Computed values

| Compound | Case | Method | Remark | Quadrupole coupling C_Q of ¹⁷O [MHz] | Field-gradient asymmetry η |
|---|---|---|---|---|---|
| low-density a-InGaZnO₄ (ρ = 5.24 g/cm³) | O atom (bonded to 2 Ga and 2 Zn at 1.85 to 2.23 Å), no defects, quench #7 | r2SCAN | such values missed their lab check; a learned potential made the glass | 3.05 | 0.78 |